Calculated properties

Crystal & Case & Theory & Remark & A$_{iso}$(⁶⁷Zn) [MHz] & ⁶⁷Zn hyperfine coupling A$_{xx}$ (smallest-magnitude principal value) [MHz] & Zinc-67 principal hyperfine parameter A of intermediate magnitude [MHz] & ⁶⁷Zn hyperfine coupling A$_{zz}$ (largest-magnitude principal value) [MHz] \\
\hline
amorphous indium-zinc oxide (1:3 In:Zn) & Zn atom (neighbours O at 1.90, 1.95 and 2.03 Å; nearest metal Zn at 2.66 Å; 2.04 Å from the defect) at an O vacancy (charge +1; the missing O was bonded to 1 In and 3 Zn; nearest metals Zn at 2.0 Å, Zn at 2.2 Å, In at 2.4 Å, Zn at 2.8 Å and Zn at 3.4 Å) & LAK on r²SCAN geometries & not checked against measurements; a learned potential made the glass; it may ionize in a larger cell; the isotropic part lacks core polarization; this form is never the stable one in HSE06 & 97.0 & 87.0 & 97.0 & 105 \\
amorphous Ga-Zn oxide (Ga:Zn = 1:5) & Zn atom (neighbours O at 1.88, 1.95, 1.97 and 2.08 Å; nearest metal Zn at 2.70 Å; 4.21 Å from the defect) at interstitial H (charge 0; as H on metal; nearest metals Zn at 1.8 Å, Zn at 1.8 Å, Zn at 2.6 Å, Zn at 2.7 Å and Zn at 3.1 Å) & LAK on r²SCAN geometries & a learned potential made the glass; the structure isn't a minimum in HSE06; the isotropic part lacks core polarization; this form is never the stable one in HSE06 & -8.4 & -5.6 & -9.4 & -10.2 \\
amorphous In-Ga-Zn oxide (In:Ga:Zn = 5:1:3) & Zn atom (neighbours O at 1.89, 1.90 and 1.91 Å; nearest metal In at 3.15 Å; 2.27 Å from the defect) at an O vacancy (charge +1; the missing O was bonded to 2 In, 1 Ga and 1 Zn; nearest metals In at 2.1 Å, Zn at 2.3 Å, In at 2.6 Å, In at 3.2 Å and Ga at 3.2 Å) & r2SCAN meta-GGA & not checked against measurements; a learned potential made the glass; it may ionize in a larger cell; the isotropic part lacks core polarization; this form is never the stable one in HSE06 & 23.9 & 20.2 & 20.9 & 30.5 \\
amorphous In-Ga-Zn oxide (In:Ga:Zn = 1:1:2) & Zn atom (neighbours O at 1.95, 1.98, 2.04 and 2.05 Å; nearest metal Zn at 2.91 Å; 2.74 Å from the defect) at interstitial H (charge 0; as H on metal; nearest metals Zn at 1.8 Å, Zn at 2.4 Å, Zn at 2.4 Å, Zn at 2.7 Å and Zn at 3.1 Å) & LAK on r²SCAN geometries & a learned potential made the glass; the isotropic part lacks core polarization; this form is never the stable one in HSE06 & -9.2 & -8.9 & -9.2 & -9.5 \\
amorphous Ga-Zn oxide (Ga:Zn = 1:2) & Zn atom (neighbours O at 1.92, 1.97, 2.04 and 2.05 Å; nearest metal Zn at 2.87 Å; 4.65 Å from the defect) at an O vacancy (charge +1; the missing O was bonded to 2 Ga and 2 Zn; nearest metals Zn at 1.7 Å, Ga at 1.8 Å, Ga at 2.2 Å, Zn at 2.9 Å and Ga at 3.6 Å) & LAK on r²SCAN geometries & not checked against measurements; a learned potential made the glass; the isotropic part lacks core polarization; this form is never the stable one in HSE06 & 14.5 & 13.8 & 13.9 & 15.9 \\
amorphous InGaZnO$_{4}$ (a-InGaZnO$_{4}$) & Zn atom (neighbours O at 1.91, 1.97, 2.04 and 2.12 Å; nearest metal Ga at 3.00 Å; 7.98 Å from the defect) at an O vacancy holding one H (charge 0; as H on metal; the missing O was bonded to 3 In and 1 Zn; nearest metals In at 2.1 Å, Zn at 2.3 Å, In at 2.5 Å, In at 2.8 Å and Ga at 3.0 Å) & HSE06 on r²SCAN geometries & not checked against measurements; a learned potential made the glass; the isotropic part lacks core polarization; this form is never the stable one in HSE06 & 20.4 & 19.4 & 19.6 & 22.4 \\
amorphous In-Ga-Zn-O (In:Ga:Zn = 1:2:1) & Zn atom (neighbours O at 1.95, 1.98, 2.01 and 2.04 Å; nearest metal Ga at 3.01 Å; 3.17 Å from the defect) at interstitial H (charge 0; as H on metal; nearest metals Zn at 1.6 Å, Ga at 2.6 Å, Zn at 3.2 Å, Ga at 3.4 Å and In at 3.4 Å) & HSE06 on r²SCAN geometries & a learned potential made the glass; the structure isn't a minimum in HSE06; the isotropic part lacks core polarization; this form is never the stable one in HSE06 & -6.8 & -6.2 & -6.8 & -7.4 \\
amorphous In-Ga-Zn-O (In:Ga:Zn = 5:1:6) & Zn atom (neighbours O at 1.92, 1.98 and 1.99 Å; H at 1.71 Å; nearest metal Zn at 3.01 Å; 1.71 Å from the defect) at an O vacancy holding two H (charge +1; as two H on metals; the missing O was bonded to 4 Zn; nearest metals Zn at 1.8 Å, Zn at 1.9 Å, Zn at 1.9 Å, Zn at 2.1 Å and Ga at 3.5 Å) & LAK on r²SCAN geometries & a learned potential made the glass; the structure isn't a minimum in HSE06; the isotropic part lacks core polarization; this form is never the stable one in HSE06 & 16.3 & 10.9 & 12.1 & 26.1 \\
amorphous In-Ga-Zn-O (In:Ga:Zn = 1:3:6) & Zn atom (neighbours O at 1.85, 1.90 and 2.00 Å; H at 1.81 Å; nearest metal Zn at 2.83 Å; 1.81 Å from the defect) at interstitial H (charge 0; as H on metal; nearest metals Zn at 1.8 Å, Zn at 1.8 Å, Zn at 2.1 Å, Zn at 2.4 Å and Ga at 3.0 Å) & r2SCAN meta-GGA & a learned potential made the glass; the structure isn't a minimum in HSE06; the isotropic part lacks core polarization; this form is never the stable one in HSE06 & -26.3 & -15.2 & -25.9 & -37.9 \\
amorphous In-Ga-Zn-O (In:Ga:Zn = 2:1:2) & Zn atom (neighbours O at 1.89, 2.00, 2.00 and 2.04 Å; H at 1.95 Å; nearest metal Zn at 2.96 Å; 1.95 Å from the defect) at interstitial H (charge 0; as H on metal; nearest metals Zn at 1.7 Å, Zn at 2.0 Å, In at 3.1 Å, Ga at 3.1 Å and Zn at 3.3 Å) & HSE06 on r²SCAN geometries & a learned potential made the glass; the structure isn't a minimum in HSE06; the isotropic part lacks core polarization; this form is never the stable one in HSE06 & -33.1 & -24.6 & -34.1 & -40.5 \\
amorphous In-Ga-Zn-O (In:Ga:Zn = 1:1:4) & Zn atom (neighbours O at 1.93, 1.93 and 2.04 Å; nearest metal Zn at 2.95 Å; 1.99 Å from the defect) at an O vacancy (charge +1; the missing O was bonded to 2 In and 2 Zn; nearest metals In at 1.7 Å, Zn at 2.0 Å, Zn at 2.3 Å, Ga at 3.0 Å and In at 3.1 Å) & HSE06 on r²SCAN geometries & not checked against measurements; a learned potential made the glass; the isotropic part lacks core polarization; this form is never the stable one in HSE06 & 70.3 & 63.9 & 65.1 & 81.8 \\
amorphous Ga-Zn oxide (Ga:Zn = 1:1) & Zn atom (neighbours O at 1.98, 2.00, 2.05 and 2.16 Å; H at 1.76 Å; nearest metal Ga at 3.05 Å; 1.76 Å from the defect) at interstitial H (charge 0; as H on metal; nearest metals Zn at 1.8 Å, Ga at 2.6 Å, Ga at 2.7 Å, Ga at 2.8 Å and Ga at 2.9 Å) & r2SCAN meta-GGA & a learned potential made the glass; the isotropic part lacks core polarization; this form is never the stable one in HSE06 & -8.4 & -10.6 & 10.6 & -25.2 \\